Simulation summary

[PET-OMat-S (machine-learned potential)] D022 WNi₃: bulk modulus = 241 GPa
[revTPSS] Mg₃PdAl₃Ge₂ in P-62m, #189: formation energy = -0.38 eV per atom
[r2SCAN] Hf₂VPt in P4/mmm, #123: lattice constant a = 3.290 Å, lattice constant c = 6.534 Å, density = 14.16 g/cm³, mean distance to the nearest neighbour = 2.834 Å
[SevenNet-l3i5 (machine-learned potential)] K₂AgOI in P4/mmm, #123: formation energy = -1.03 eV per atom
[PBEsol] Ba₂ZnTe₂F₂ in P-4m2, #115, +1.12% [001]/[100] shear strain: lowest optical phonon at the zone centre (negative if imaginary) = 60.18 cm⁻¹, mean electronic relative permittivity = 5.865, long-wavelength refractive index (mean over directions) = 2.422
[MACE-MPA-0 (machine-learned potential)] ScNbP₂ in R-3m, #166, constrained to the ScZrP₂ lattice: lowest optical phonon at the zone centre (negative if imaginary) = 92.15 cm⁻¹
[HSEsol] AlB₃P₂As₂ in P3m1, #156, +1% biaxial strain parallel to (0001): energy relative to the unstrained cell = 2.549 meV/atom, mean in-plane stress, positive in tension = 2.900 GPa
[BEEF-vdW] AgGeP in R3m, #160: elastic constant C13 = 18.46 GPa, elastic constant C33 = 199.4 GPa, elastic constant C44 = 7.97 GPa, Poisson's ratio (Hill average) = 0.301
[PET-OMat-S (machine-learned potential)] Cd₅SeTe₄ in R3m, #160, (0001)-plane biaxial strain: -3%, cell clamped out of plane: energy relative to the unstrained cell = 17.63 meV/atom, mean in-plane stress, positive in tension = -2.875 GPa
[r2SCAN+rVV10] calcium indate in Fd-3m, #227 (remark: doubtful): hole mass (harmonic mean over directions) = 1.777 m_e
[r2SCAN] HfZrV₁₀ in C2/m, #12: lattice constant a = 8.991 Å, lattice constant b = 6.166 Å, lattice constant c = 6.790 Å, density = 7.287 g/cm³, mean distance to the nearest neighbour = 2.518 Å, β of the conventional cell = 109.4 °
[rev-vdW-DF2] 3R-tantalum diselenide in R3m, #160, +3% [1-100]/[11-20] shear strain (remark: without LO-TO splitting): highest zone-center phonon = 246 cm⁻¹
[HSE06] Na₅H₃F₂ in C2/m, #12: electron effective mass = 0.69 electron masses
[PET-OMat-S (machine-learned potential)] NbIrIn in P-62m: shear modulus (Hill average) = 68.08 GPa, Young's modulus (Hill average) = 181.5 GPa, elastic constant C11 = 286.0 GPa, elastic constant C12 = 173.1 GPa, elastic constant C13 = 106.6 GPa, elastic constant C33 = 292.1 GPa
[PBEsol] Hg3STe2 in C2: transverse speed of sound in a polycrystal = 1.203 km/s, elastic Debye temperature = 131.1 K
[AM05] La₂OSe₂ in Ibam, #72: volume = 23.7 Å³ per atom
[PBEsol] Al₅NAs₃Sb in Cm, #8: volume = 20.6 Å³ per atom
[LDA] ZnAg in I4₁/amd, #141: density of states within about 0.2 eV of the Fermi level = 0.180 states/eV per atom, mean Fermi velocity = 12.72 10⁵ m/s
[TASK] RbKNa2MgZn3P4 in Cm: electron effective mass = 0.30 electron masses
[PET-OMat-S (machine-learned potential)] Ba2Cu3AgO4 in C2/m, at 4.5 GPa: lowest optical phonon at the zone centre (negative if imaginary) = 28.26 cm⁻¹
[HSE06] zinc pyroarsenate in C2/m, #12, constrained to the Mn₂As₂O₇ lattice: calculated band gap = 3.98 eV
[PBEsol] Ba2SrRuSe6 in R-3: density = 5.598 g/cm³, mean distance to the nearest neighbour = 2.677 Å, lattice constant a = 7.825 Å, lattice constant c = 15.73 Å, mean distance from the Se site to its first shell of neighbours = 2.480 Å
[MACE-MPA-0 (machine-learned potential)] YPdZnGe₂ in I-4m2, #119: lowest optical phonon at the zone centre (negative if imaginary) = 38.02 cm⁻¹
[r2SCAN] Cs₄TlCl₅ in I4, #79, -1.2% uniaxial strain parallel to [100]: volume = 40.8 Å³ per atom